InAl2N3 (space group #169) | r²SCAN | volume 12 Å³/atom
V2Pt (space group #63) | r²SCAN | largest atomic moment 1.07 μB | magnetisation 0.00 T | size of the spin polarisation at Fermi level 0.00 % | lead of parallel spins over the best other order -22 meV per magnetic atom